First-principles data

Ba3ZnGe2O8 [P-3m1] was studied in r2SCAN, where its electron effective mass equals 0.39 mₑ.
Within r2SCAN, the holmium copper tungsten oxide HoCuW2O8 [P2/c] is found to have an electron effective mass of 3.20 mₑ.
Sr3H5At [Cmcm] was studied in r2SCAN, where its electron effective mass equals 0.58 mₑ.
Within r²SCAN+rVV10, the cesium niobium selenide CsNbSe3 [Cmc2_1] is found to have an electron effective mass of 1.10 mₑ.
Within r²SCAN+rVV10, the mercury tantalum iodide HgTaI6 [C2/m] is found to have an electron effective mass of 0.34 mₑ.
Within r²SCAN+U, the sodium cobalt gold oxide Na4CoAuO5 [Cmcm] is found to have an electron effective mass of 17.00 mₑ.
CsCdRuBr6 [C2] was studied in r²SCAN+rVV10, where its electron effective mass equals 16.00 mₑ.
CoTiF6 [C2/m] was studied in r²SCAN+U, where its electron effective mass equals 14.00 mₑ.
Within r²SCAN+U, the nickel manganese chloride NiMn3Cl8 [C222] is found to have an electron effective mass of 6.10 mₑ.
RbAg2PO4 [I-42m] was studied in r2SCAN, where its electron effective mass equals 0.41 mₑ.
Within r2SCAN, the potassium thorium fluoride K3ThF7 [Cm] is found to have an electron effective mass of 0.75 mₑ.
Within r2SCAN, AgCu(SO4)2 [R-3] is found to have an electron effective mass of 3.40 mₑ.
Within r²SCAN+rVV10, Hg2SiS4 [I-42m] is found to have an electron effective mass of 0.22 mₑ.
the barium zirconium tin oxide Ba2ZrSnO6 [Fm-3m] was studied in r2SCAN, where its electron effective mass equals 0.47 mₑ.
Ag2MgNiF6 [Fm-3m] was studied in r²SCAN+U, where its electron effective mass equals 0.48 mₑ.
Within r2SCAN, trippkeite (CuAs2O4) is found to have an electron effective mass of 6.50 mₑ.
the lithium niobium oxide Li5NbO5 [C2/c] was studied in r2SCAN, where its electron effective mass equals 1.10 mₑ.
Within r²SCAN+rVV10, the cesium holmium sulfide CsHoS2 [P6_3/mmc] is found to have an electron effective mass of 0.48 mₑ.
Li2V2O5F2 [Cc] was studied in r2SCAN, where its electron effective mass equals 3.40 mₑ.
CsTaI6 [C2/c] was studied in r²SCAN+rVV10, where its electron effective mass equals 1.90 mₑ.
Within r²SCAN+U, Ca2Cr(PO4)2·2H2O [P-1] is found to have an electron effective mass of 23.00 mₑ.
Within r2SCAN, K2PrIO6 [Fm-3m] is found to have an electron effective mass of 0.47 mₑ.
Fr2NbCl6 [Fm-3m] was studied in r²SCAN+rVV10, where its electron effective mass equals 9.20 mₑ.
the sodium yttrium tungsten oxide NaYW2O8 [I-4] was studied in r2SCAN, where its electron effective mass equals 2.70 mₑ.
Within r²SCAN+U+rVV10, V2IBr3 [C2/m] is found to have an electron effective mass of 2.40 mₑ.
Within r2SCAN, the potassium scandium titanium sulfide K3Sc3TiS8 [R-3m] is found to have an electron effective mass of 1.90 mₑ.
Within r2SCAN, SrBiGaO5 [C2/c] is found to have an electron effective mass of 0.40 mₑ.
Within r²SCAN+rVV10, the sodium indium neptunium bromide NaInNpBr6 [P-31c] is found to have an electron effective mass of 14.00 mₑ.
Within r²SCAN+rVV10, the potassium chloride KCl5 [Cm] is found to have an electron effective mass of 2.80 mₑ.
Within r²SCAN+rVV10, Pb6WO6(BO3)2 [Cmcm] is found to have an electron effective mass of 0.72 mₑ.
Within r²SCAN+rVV10, C3H7CdNO6 [Pna2_1] is found to have an electron effective mass of 16.00 mₑ.
Within r2SCAN, the silver magnesium fluoride Ag4MgF6 [P4/mnc] is found to have an electron effective mass of 0.47 mₑ.